With rVV10, we obtain for SnPb5Se8 in C2/m (remark: doubtful: the cell and its end members may not have kept one structure) an excess enthalpy over a mechanical mixture of R-3m Sn3Se4 and R-3m Pb3Se4 of 11.03 meV per atom.